Computed values

KLaO2 (space group P63/mmc) by rev-vdW-DF2 (remark: doubtful) → me* 0.53 m0
Ag2ZnSiS4 (space group Pc) by hybrid DFT (HSE06) → me* 0.23 m0
ScBr2I (space group C2/m) by r2SCAN+D3(BJ) → me* 1.26 m0
AuIO2Pb2 (space group R-3m) by DFT-LDA → me* 0.43 m0
Cu2LiS3SeTa (space group C2) by DFT (r2SCAN) (remark: doubtful) → me* 1.05 m0
MgPb4SSe4 (space group I4/m), under biaxial strain of +0.5% in the (001) plane by DFT (r2SCAN) → me* 0.22 m0
magnesium metagermanate ilmenite, -0.5% uniaxial deformation along [0001] by DFT (PBEsol) → me* 0.33 m0
Cu4GeS6Si (space group P1) by DFT (PBEsol) → me* 0.15 m0
baddeleyite titania, +1% uniaxial deformation along [010] by hybrid DFT (HSE06) (remark: doubtful) → me* 1.87 m0; vs experiment: unstrained TiO2 (anatase, I41/amd): electron mass 1 m_e (smallest effective mass, slightly oxygen-deficient)
LuRhH6 (space group R-3m) by MS0 → me* 0.54 m0
CdMgS2Se4Zn4 (space group P1) by DFT (PBEsol) → me* 0.12 m0
C22F14 (tetradecafluoropentacene) (space group P21/c) by r2SCAN+D3(BJ) → me* 2.32 m0
BeGa2Te4 (space group I-4), +2% biaxial (001) strain at constant perpendicular cell length by DFT-LDA (remark: doubtful) → me* 0.25 m0
In2Al3AsP4 (space group R3m), -1.6% biaxial strain in the (0001) plane by hybrid DFT (HSE06) → me* 0.33 m0
Cd6S2Se3Te (space group Pm), -1.6% uniaxial deformation along [001] by GLLB-SC → me* 0.11 m0
Ba2Zn2PAsO (space group Cm) by DFT (r2SCAN) → me* 0.31 m0
HSScSe (space group Cmc21), under biaxial strain of +3% in the (010) plane by HSE06+D3(BJ) → me* 0.91 m0
K7O4Rb (space group Imm2) by DFT (r2SCAN) → me* 0.41 m0
C14H14Cl2N2O4Pt (space group C2/c), at 3 gigapascals by r2SCAN+D3(BJ) → me* 3.17 m0
Mg5OSe4 (space group Immm) by TASK → me* 0.29 m0
C12H10P2Te2 (space group P1) by HSE06+D3 → me* 2.14 m0
GeO4Si (space group P-421m), under biaxial strain of +1.6% in the (001) plane by DFT (PBEsol) → me* 0.33 m0
BaF2 (space group P63/mmc), at 12 GPa by DFT (r2SCAN) → me* 0.55 m0
MgBi2O4 (space group C2/m), on the lattice of CdBi2O4 by PBEsol+D3(BJ) (remark: doubtful) → me* 0.51 m0
Cl6SnZn (space group P312) by DFT (r2SCAN) → me* 0.31 m0
Ca2SiS4 (calcium thiosilicate) (space group P21/m) by MS-B86bl → me* 0.70 m0
CS2 (space group P42/mnm), at 2 GPa by r2SCAN+rVV10 → me* 0.86 m0
Cs2CdClI3 (space group Immm) by rSCAN → me* 0.46 m0
Hg6S3Se2Te, two-dimensional (2D) nanosheet, in-plane εxx = εyy = +0.8% by DFT (PBEsol) → me* 0.21 m0
C4F6 (space group R-3m) by HSE06+D3(BJ) (remark: doubtful) → me* 4.07 m0
O8Pt5 (space group F-43m) by r2SCAN+rVV10 (remark: doubtful: the gap is so narrow that the bands may be inverted) → me* 1.02 m0
Cd4Se3Te (space group Cm), +2.4% biaxial (100) strain at constant perpendicular cell length by DFT (PBEsol) (remark: doubtful: the gap is so narrow that the bands may be inverted) → me* 0.04 m0